Calculated properties

Calculations on HfN6Nb2Ti3 (P4/mmm) with DFT (PBEsol) yield a density of states within about 0.4 eV of the Fermi level of 0.415 states/eV per atom.
With hybrid DFT (HSE06), we obtain for a neutral Al interstitial in CoPt2Al4 (R-3m) (28-atom cell) a density of states within about 0.4 eV of the Fermi level of 0.241 states/eV per atom, a spin polarisation near the Fermi level of 7.51 %, a net spin moment of the cell of 4.355 μB and a largest spin moment on one atom of 1.609 μB.
With DFT (r2SCAN), we obtain for Sc2Zn3Si (Fmmm) a density of states within about 0.4 eV of the Fermi level of 0.511 states/eV per atom.
With vdW-DF3-opt1, we obtain for P substituting for O in anti-CdI2-type Ti2O (P-3m1) (1 in 9) a density of states within about 0.4 eV of the Fermi level of 0.517 states/eV per atom.
With OFR2, we obtain for neutral antisite magnesium on the gallium sublattice (MgGa) in GaMgPd (P-6m2) (cell size N_atoms = 36) a density of states within about 0.4 eV of the Fermi level of 0.316 states/eV per atom.
With r²SCAN+SOC, we obtain for AgHgNb3 (Fmm2) a density of states within about 0.4 eV of the Fermi level of 0.563 states/eV per atom and an energy of mixing from Nb3Ag2 and Nb3Hg2 in the I4/mmm structure of -26.63 meV/atom.
Calculations on tantalum replacing vanadium (Ta_V) in Cr3V2 (I4/mmm) (on 1 of 10 sublattice sites) with DFT (r2SCAN) yield a density of states within about 0.4 eV of the Fermi level of 0.749 states/eV per atom.
Calculations on MgAu8Ga2 (P-1) with WC yield a density of states within about 0.4 eV of the Fermi level of 0.261 states/eV per atom.
Calculations on Au substituting for Cu (site 3 of 3) in AgCu3Zn4 (P4/mmm) (1 in 12) with DFT (r2SCAN) yield a density of states within about 0.4 eV of the Fermi level of 0.242 states/eV per atom.
Calculations on MgO6W2 (Pmn21) with hybrid DFT (HSE06) yield a density of states within about 0.4 eV of the Fermi level of 0.268 states/eV per atom.
With DFT (r2SCAN), we obtain for silicon replacing gallium (SiGa) in AlGa2Ir3 (P4/mmm) (on 1 of 8 sublattice sites) (remark: doubtful: the average over energy may be far from the value at the Fermi level itself, and can even change the other way) a density of states within about 0.4 eV of the Fermi level of 0.262 states/eV per atom.
With WC, we obtain for Si substituting for Rh in NbRh3 (Pm-3m) (4.17% Si) a density of states within about 0.4 eV of the Fermi level of 0.570 states/eV per atom.
Calculations on lead replacing indium (PbIn) (site 1 of 2) in In3NiSc4 (P4/mmm) (on 1 of 12 sublattice sites) with r²SCAN+rVV10 yield a density of states within about 0.4 eV of the Fermi level of 0.516 states/eV per atom, a spin polarisation near the Fermi level of 20.55 % and a largest spin moment on one atom of 0.498 μB.
With DFT (PBEsol), we obtain for a neutral Cs interstitial in Cs2PdAuO4 (Amm2) (32-atom cell) a density of states within about 0.4 eV of the Fermi level of 0.520 states/eV per atom.
With DFT-LDA, we obtain for BCaRu2Sn2 (P4/mmm) a density of states within about 0.4 eV of the Fermi level of 0.360 states/eV per atom.
Calculations on Al11LaMn (P-1) with DFT-LDA yield a density of states within about 0.4 eV of the Fermi level of 0.466 states/eV per atom.
With DFT (PBEsol), we obtain for HfO8RuTi2 (Pmmm) (remark: not the ground state) a density of states within about 0.4 eV of the Fermi level of 0.270 states/eV per atom, a spin polarisation near the Fermi level of -60.19 % and a largest spin moment on one atom of 1.160 μB.
Calculations on tin replacing zirconium (SnZr) (site 1 of 2) in C2SeTeZr4 (P-6m2) (on 1 of 16 sublattice sites) with DFT (r2SCAN) yield a density of states within about 0.4 eV of the Fermi level of 0.286 states/eV per atom.
Calculations on InNiSn (F-43m) with HSEsol yield a density of states within about 0.4 eV of the Fermi level of 0.291 states/eV per atom.
Calculations on a neutral vacancy on the bismuth sublattice (VBi) in BiC2GaSc4 (P-6m2) (cell size N_atoms = 32) with MS-B86bl yield a density of states within about 0.4 eV of the Fermi level of 0.384 states/eV per atom.
Calculations on MoN4Ta3 (P2/m) with DFT (r2SCAN) yield a density of states within about 0.4 eV of the Fermi level of 0.338 states/eV per atom.
Calculations on Fe substituting for Mo in NbMoCo6 (Pmm2) (1 in 4) with DFT (r2SCAN) yield a density of states within about 0.4 eV of the Fermi level of 0.840 states/eV per atom, a spin polarisation near the Fermi level of -40.41 %, a net spin moment of the cell of 30.17 μB and a largest spin moment on one atom of 3.059 μB.
With r²SCAN+SOC, we obtain for gold replacing platinum (AuPt) (next to 4 Ge, 3 Pd and 3 Pt) in Ge2NiPdPt2 (P3m1) (on 1 of 12 sublattice sites) a density of states within about 0.4 eV of the Fermi level of 0.334 states/eV per atom.
With hybrid DFT (HSE06), we obtain for rhenium replacing silicon (ReSi) (4-fold site) in Pt2Si3 (P63/mmc) (on 1 of 18 sublattice sites) a density of states within about 0.4 eV of the Fermi level of 0.243 states/eV per atom.
Calculations on Ru4BeSn7 (Imma) (far pair) with TM yield a density of states within about 0.4 eV of the Fermi level of 0.639 states/eV per atom.
With DFT (r2SCAN), we obtain for Ge5La8Sb (I-4) a density of states within about 0.4 eV of the Fermi level of 0.606 states/eV per atom.
With HSE12, we obtain for neutral antisite plutonium on the aluminum sublattice (PuAl) in AuCu3-type Al3Pu (cell size N_atoms = 32) (remark: not the ground state) a density of states within about 0.4 eV of the Fermi level of 0.343 states/eV per atom, a spin polarisation near the Fermi level of -0.14 %, a net spin moment of the cell of 45.47 μB and a largest spin moment on one atom of 4.911 μB.
Calculations on a neutral vacancy on the magnesium sublattice (VMg) in MgRh2Si (Fm-3m) (cell size N_atoms = 32) with OFR2 yield a density of states within about 0.4 eV of the Fermi level of 0.245 states/eV per atom.
With r²SCAN+SOC, we obtain for lutetium replacing yttrium (LuY) in PtSiY (Pnma) (on 1 of 8 sublattice sites) a density of states within about 0.4 eV of the Fermi level of 0.367 states/eV per atom.
Calculations on Al4CoNi2Pt (I4/mmm) with optB88-vdW yield a density of states within about 0.4 eV of the Fermi level of 0.498 states/eV per atom, a spin polarisation near the Fermi level of -10.81 % and a largest spin moment on one atom of 0.610 μB.
Calculations on a neutral silicon self-interstitial (Si_i) in GeIr4Si3Y2 (P-4m2) (cell size N_atoms = 30) with r²SCAN+SOC yield a density of states within about 0.4 eV of the Fermi level of 0.369 states/eV per atom.
With hybrid DFT (HSE06), we obtain for F substituting for N (next to 6 Zr) in HfZr3N4 (P4/mmm) (1 in 16) a density of states within about 0.4 eV of the Fermi level of 0.300 states/eV per atom.